Calculations on rhombohedral In4Cu2Ni (space group R-3m) ((0001) plane strained biaxially by +2%) with PET-MAD-S 1.6 (machine-learned potential) (remark: without LO-TO splitting) yield a highest phonon wavenumber at q = 0 (without LO–TO splitting) of 239 cm^-1. With DFT-PBEsol, we obtain for NaIn3As2Te2 (space group P-4m2) a lowest optical phonon frequency at Γ (imaginary shown as negative) of 21.20 cm^-1. Calculations on monoclinic ordered In0.5Ga0.5At3 (space group C2) with HSE06+D3(BJ) yield a CBM effective mass of 0.57 m₀. Calculations on rhombohedral AgBr3 (space group R-3m) with DFT-HSE06 (remark: without LO-TO splitting) yield a highest phonon wavenumber at q = 0 (without LO–TO splitting) of 185 cm^-1.